Simulation summary

conversion of surface-bound N(CH₃)₂ and NH₃ into surface-bound HN(CH₃)₂ and NH₂ on Mo(321); rev-vdW-DF2 (remark: not checked against measurements); reaction energy at infinite separation of the adsorbed species -0.09 eV
clean InAs(110), reaction P (adatom) + As (top layer) → P (top layer) + As (adatom) (an adatom's exchange into the top layer), 1.57 nm² cell; transition-state theory on HSE06-D3(BJ)//r2SCAN+rVV10 (remark: not checked against measurements; a lower path may exist); lg(k/s⁻¹) at 400 °C 8.6; lg(k/s⁻¹) at 550 °C 9.3; lg(k/s⁻¹) at 700 °C 9.8
m-zirconium oxide, hydrogen-fluorine pair (Hᵢ–Fᵢ), charge -1, spin 1/2, about C1 symmetry, nucleus: O with 4 Zr at 2.15 to 2.28 Å, 2.17 Å from the atom with the most spin; r2SCAN on HSE06 geometries (remark: this charge is never the stable one); eQV_zz/h at the ¹⁷O nucleus 0.35 MHz; site spin magnetisation (Voronoi-cell integration) 0.063 electrons
4H-SiC (P63mc), Sc on C's site, 4H polytype, hexagonal (h) C site, charge +1, Sc relaxed off the site, like an interstitial beside a vacancy; PBEsol (remark: from a small supercell, whose images affect the defect strongly); Sc self-force constant along the softest principal axis 20.3 eV/Å²; Sc self-force constant in the principal direction of intermediate stiffness 28.2 eV/Å²; on-site spring constant k_max of scandium in the direction of greatest stiffness 31.4 eV/Å²
zirconium–tellurium neutral-atom pair in isolation, lowest electronic state found, relative to the separated-atom limit; scalar-relativistic Hartree-Fock (remark: not checked against measurements); interaction energy at a separation of 0.8 Å 618.5 eV; interaction energy at a separation of 0.9 Å 390.4 eV; interaction energy at a separation of 1 Å 258.3 eV; interaction energy at a separation of 1.1 Å 176.2 eV; interaction energy at a separation of 1.2 Å 121.5 eV; interaction energy at a separation of 1.3 Å 83.73 eV
layered hexagonal ZnO alloyed with Sr (4.17% of the cation sublattice), flat layers imposed, unstressed, disorder represented by a single Zn₄₆Sr₂O₄₈ quasirandom cell; r2SCAN+rVV10 (remark: not checked against measurements); lattice constant a 3.440 angstrom; c 4.494 angstrom
Si(OEt)4 adsorbed on a free monolayer of MoS2, coverage 0.72 per nm², intact; r2SCAN+rVV10; distortion energy of the surface on adsorption 0.00 eV; adsorbate contribution to the deformation energy 0.08 eV; ΔE_int of the deformed adsorbate and slab -0.79 eV; nonlocal correlation contribution to the adsorption energy (dispersion) -0.60 eV
gaseous GaHMe, name: hydrido(methyl)gallium; binary-encounter-Bethe (BEB) theory on Hartree-Fock orbitals with an ωB97M-V threshold (remark: not checked against measurements); total electron-impact ionization cross section at 8 eV 0.101 Å²; total electron-impact ionization cross section at 10 eV 0.456 Å²; total electron-impact ionization cross section at 12 eV 0.893 Å²; total electron-impact ionization cross section at 15 eV 1.62 Å²; total electron-impact ionization cross section at 20 eV 3.26 Å²; total electron-impact ionization cross section at 30 eV 5.24 Å²
a-InGaZnO₄ (cooling rate 270 K/ps), Zn atom (bonded to 4 O; 2.77 Å from the defect) at interstitial H (charge +1; as a hydroxyl; nearest metals In at 2.4 Å, In at 2.6 Å, Zn at 2.8 Å, Zn at 2.8 Å and Ga at 2.8 Å); r²SCAN (remark: not checked against measurements; a learned potential made the glass; without the cell's charged background, about 0.2 eV higher per unit of positive charge; with the core hole its sign may differ); initial-state Zn 1s core-level binding energy shift relative to the Zn average in the defect-free film -0.01 eV; Zn 1s binding energy shift in the initial-state approximation, relative to the same atom without the defect 0.21 eV
non-crystalline Ga₂O₃, O atom (neighbours Ga at 1.86 Å (which has 4 O), Ga at 1.91 Å (4 O), Ga at 2.03 Å (5 O); 3.89 Å from the defect) at interstitial H (charge -1; as H on metal; nearest metals Ga at 1.6 Å, Ga at 1.9 Å, Ga at 2.8 Å, Ga at 2.9 Å and Ga at 2.9 Å); HSE06 ΔSCF on r2SCAN geometries (remark: not checked against measurements; a learned potential made the glass; usually not the lowest form at this charge; without the cell's charged background, about 0.2 eV higher per unit of positive charge); O 1s BE shift vs. mean O BE of the defect-free film -0.26 eV
reaction Ru(PhEt)(chd)* → Ru(cyclo[C(CHCH3)CHCHCHCHCH])(chd)* + H* on Ru(0001) precovered with 5.0 O per nm², 1.59 nm² cell, PhEt: ethylbenzene, chd: 1,3-cyclohexadiene; harmonic transition-state theory on optB88-vdW//rev-vdW-DF2 (remark: the same calculation in rev-vdW-DF2 missed its lab check on clean surfaces' barriers; any barrier to entering the layer is left out; may be too fast, as any rise to the separated fragments isn't counted); decadic logarithm of the reactive sticking coefficient at 300 °C in the absence of blocking by the layer 0.0
gas-phase ion-pair formation e⁻ + Si(NHtBu) → Si⁻ + NHtBu⁺ (rearranged) + e⁻; ωB97M-V//ωB97X-D3(BJ) (remark: not checked against measurements); thermochemical threshold at 0 K 7.84 eV
gaseous IrCl2⁻, triplet, anion of: iridium dichloride; PBE0-D3(BJ)//ωB97X-D3(BJ) (remark: the singlet is spin-contaminated, so the true gap is probably about twice this); singlet–triplet splitting ΔEST (singlet minus triplet, no ZPE) 0.39 eV
Hf(NEtMe)4 adsorbed on α-cristobalite SiO2(101) with 4.9 Si-CH3 per nm², coverage 0.61 per nm², intact; HSE06-D3//r2SCAN+rVV10 (remark: not checked against measurements); electronic adsorption energy ΔE_ads, exothermic negative -0.73 eV
H–Si(100)(2×1) with one Si–H bond per dimer atom, Cl atom (in Cl2HSi; bonded to Si; one of 2 alike) of the adsorbed product of the step Si-H* + SiHCl3 → Si-SiHCl2* + HCl, 0.85 nm⁻² coverage; r2SCAN ΔSCF on r2SCAN+rVV10 geometries (remark: its lab check passed, but had no case like this; the product may have lower forms); Cl 2p3/2 binding energy (referenced to the vacuum level of the adsorbate-free surface, calibrated to one measured line) 204.45 eV
La-Mo co-doped Pbcn HfO₂ (6.25 cat.% La, 3.12 cat.% Mo), unstressed, disorder represented by a single Hf₂₉La₂MoO₆₄ quasirandom cell; PBEsol (remark: not checked against measurements); min(apc, bpc, cpc) 4.980 angstrom; bpc (apc ≤ bpc ≤ cpc) 5.183 angstrom; longest pseudocubic lattice constant 5.653 angstrom